{"formula": "diamond cubic Si", "case": "Cd interstitial, charge +1, spin 1/2, about Td symmetry, nucleus: Si with 4 Si at 2.34 to 2.47 Å and 1 Cd at 2.54 Å, 2.54 Å from the atom with the most spin, mean of 4 alike", "xc": "HSE", "remark": "this charge is never the stable one; probably depends on the cell's size; the isotropic part lacks core polarization", "smallest-magnitude principal value of the ²⁹Si hyperfine tensor [MHz]": -55.7, "²⁹Si A-tensor principal component of second-largest magnitude [MHz]": -58.6, "largest-magnitude principal value of the ²⁹Si hyperfine tensor [MHz]": -58.6}